Q: What does r2SCAN give for the (001) PbTe$_{2}$ surface (Pa-3, No. 205) (d$_{slab}$ = 3.8 Å)?
A: The surface energy per unit area is 0.30 J m-2.

Task: estimate the HLE16 result for Pb$_{12}$S$_{10}$TeSe (C2/m, No. 12) (remark: doubtful).
Answer: reciprocal of the direction-averaged inverse hole effective mass 0.242 m0